Formula, Symmetry, System, Method, Remark, Result
monoclinic VWIr4, P2/c, 2 + 2 superlattice, DFT (PBEsol), -, formation energy -0.3 eV/atom
rhombohedral ZnCdC2N4, R-3m, 1 + 1 superlattice, DFT (PBEsol), doubtful, hole mass (harmonic mean over directions) 0.674 m_e
MgGeSbAs, I212121, 3 + 3 superlattice, DFT (PBEsol), -, formation energy -0.1 eV/atom
Hf4V, C2/m, -, DFT (PBEsol), -, volume 20 Å³/atom
orthorhombic CdHgZn4Se2Te4, C222, 1 + 1 superlattice, hybrid DFT (HSE06), -, hole mass (harmonic mean over directions) 0.320 m_e
orthorhombic Hf2Ti2In, Pmmn, 2 + 2 superlattice, DFT (r2SCAN), -, density of states within about 0.4 eV of the Fermi level 1.043 states/eV per atom
hexagonal SrCuP, P-6m2, -, hybrid DFT (HSE06), -, bulk modulus 68 GPa
orthorhombic Co2Ni2SnSi, Pmc2_1, 1 + 1 superlattice, DFT (PBEsol), "doubtful: the average over energy may be far from the value at the Fermi level itself, and can even change the other way", density of states within about 0.4 eV of the Fermi level 0.978 states/eV per atom
monoclinic W4BC, P2/c, 1 + 1 superlattice, PET-MAD-S 1.6 (machine-learned potential), -, volume 13 Å³/atom
Al2SeSCl2, Pm, -, evGW0@r2SCAN, -, median energy of the optical transitions 9.972 eV
cubic TaW, Pm-3m, -, DFT (PBEsol), doubtful: two programs disagree under PBEsol, refractive index at 589 nm 2.814; extinction coefficient at 589 nm 2.895; extinction coefficient at 193 nm 3.601
orthorhombic BaCaMg4Sb4, Cmmm, 1 + 1 superlattice, hybrid DFT (HSE06), -, onset of strong absorption (10 per μm) 2.044 eV; reflectance at 589 nm 41.50 %; refractive index at 589 nm 4.534; extinction coefficient at 589 nm 0.614; refractive index at 193 nm 0.987; extinction coefficient at 193 nm 2.194